Crystal & Case & Theory & Remark & Result \\
\hline
a free-standing (110) film of 4 cation layers cut from α-PbO2-type (Pbcn) GeO2 & indexed on a 4.3 × 5.3 × 4.8 Å cell, with 2 H2O taken up on each face per 33 Å² cell & r2SCAN+rVV10 & not checked against measurements & change from the bulk in the spacing between cation layers 1 and 2 (counted from the surface, mean of both faces) 0.1 %; change from the bulk in the spacing between cation layers 2 and 3 (counted from the surface, mean of both faces) 0.0 % \\
amorphous oxide with a metal composition of In:Ga:Zn = 1:3:6 & O atom (bonded to 3 Ga at 1.85 to 1.93 Å), defect-free, quenched sample 7 & LAK on r2SCAN geometries & such values missed their lab check; a learned potential made the glass & quadrupole coupling C_Q of ¹⁷O 5.12 MHz \\
amorphous oxide with a metal composition of In:Ga:Zn = 1:1:2 & O atom (bonded to 1 Ga and 2 Zn; 2.82 Å from the defect) at an O vacancy holding one H (charge -1; as H on metal; the missing O was bonded to 1 Ga and 2 Zn; nearest metals Zn at 1.6 Å, Ga at 1.7 Å, Zn at 2.1 Å, Zn at 3.2 Å and Ga at 3.3 Å) & DFT-r2SCAN & not checked against measurements; a learned potential made the glass; it may ionize in a larger cell; metals trap two of the electrons, and in HSE06 such forms are almost never as stable as charge +1; without the cell's charged background, about 0.2 eV higher per unit of positive charge; with the core hole its sign may differ & initial-state O 1s binding-energy shift (relative to its element's mean in the defect-free film) -0.32 eV; initial-state O 1s binding-energy shift (relative to the same atom without the defect) 0.02 eV \\
the gas-phase reaction AlMeCl2 + H2O → AlCl2(OH) + CH4 & - & transition-state theory on ωB97M-V//PBE0-D3(BJ) & not checked against measurements; the reactants first form a complex; the barrier from the reactants' complex may be much higher & log10 of the rate per molecule in s⁻¹ under 100 Pa of the co-reactant (200 °C) 2.8; log10 of the rate per molecule in s⁻¹ under 100 Pa of the co-reactant (300 °C) 2.7; log10 of the rate per molecule in s⁻¹ under 100 Pa of the co-reactant (400 °C) 2.6 \\
Hf$_2$Si$_2$O$_5$N$_2$ (amorphous) & one He atom, at one cell's bottleneck, in a ring of 3 Hf, 2 Si, 2 N and 3 O atoms, centred 1.93 Å from the nearest atom of the undisturbed glass, closest contact He to O 2.08 Å & r2SCAN+rVV10 & not checked against measurements; a learned potential made the glass & barrier to permeation (highest point of the easiest path through the glass, relative to the free gas) 0.85 eV; barrier to diffusion (highest point of the easiest path through the glass, relative to the lowest site) 0.86 eV; zero-point correction to the barrier to permeation 0.06 eV \\
the reactant complex of the gas-phase protolysis TaH(NH2)2Cp2 + NH3 → Ta(NH2)3Cp2 + H2 & singlet & r2SCAN-D4//ωB97X-D3(BJ) & not checked against measurements & enthalpy at 298 K relative to the separated reactants -20.8 kJ/mol \\
As dangling bond (back-bonds to one As, one Ga and one In) near Al$_2$O$_3$ on In$_{0.5}$Ga$_{0.5}$As(001) with an As-terminated surface & 1.3 Å into the In0.5Ga0.5As from interface 1, the upper As-terminated (001) face of In0.5Ga0.5As against Al2O3, total charge 0, reaction: among the atoms of As-H + HCl, a step that breaks As-H and As-H and forms H-H & RPBE & one path at one site in one model; a more direct path may be much lower; not checked against measurements & forward barrier 1.65 eV; reverse barrier 1.07 eV \\
α-cristobalite SiO2(101) with 4.9 single silanols per nm² & band of the O-H stretch of OH bonded to Hf (the 3rd highest in wavenumber of 3 such; one mode per cell) at the reacting site before the step Hf-O-H* + AlMe3 → Hf-O-AlMe2* + CH4 (earlier: HfCl4 binds at O-H and loses Cl as HCl, then H2O replaces the grafted group's Cl with OH, releasing HCl (three times)), 1.6 nm² cell & r2SCAN+rVV10 & - & mean length of the stretching bonds 0.962 Å; Cartesian force constant between the bond's two atoms (along the bond) 49.6 eV/Å² \\
wurtzite BeO & B–B defect pair (B$_\text{Be}$–B$_\text{Be}$), charge -2, C1 symmetry, atom: the defect's B with the shorter distance to its nearest O, with 2 O, 1 B and 2 Be as neighbours & DFT-r2SCAN & - & on-site force constant (stiffest axis, with all other atoms held) 51.3 eV/Å²; on-site force constant (middle axis, with all other atoms held) 25.4 eV/Å²; on-site force constant (softest axis, with all other atoms held) 17.8 eV/Å² \\
transition state in the aqueous oxidation of the Si-H bond of SiH(GeH3)2-H (a cluster model of SiGe) by H2SO5 & 3 further explicit waters, etchant at 1 mol/L, its parts already together, one-step oxidation; at this point: Si-O forms, H-O forms, Si-H breaks, O-O breaks and H transfer & ωB97M-V/SMD//B3LYP-D4 & probably too high, as this functional overestimates saddles with a long O-O bond & Si-H Wiberg bond order (bond to the leaving group) 0.65; intrinsic atomic orbital charge on the central Si 0.32 e; intrinsic atomic orbital charge on the leaving H -0.01 e; Si-O Wiberg bond order (forming bond) 0.11 \\
bare bixbyite In2O3(111) & ligand transfer O* + NbCl5 → O-NbCl4* + Cl*, which hands Cl to a top In atom (originally bonded to 5 O), 1.78 nm² cell & ωB97M-V//r2SCAN+rVV10 & not checked against measurements; a halogen has also taken the site of a surface O & reaction energy (from the separated reactants to the product, at the best site found) -3.80 eV \\
N vacancy decorated with 2 F atoms in the interfacial region of HfO$_2$ on GaN(0001) & 1.5 Å into the GaN from interface 1, the Ga face, (0001), of GaN against HfO2 & TASK & one site in one model; a metastable level in HSE06; the same calculation in HSE06 missed its lab check & transition level above valence band of GaN (0/-1) 2.31 eV \\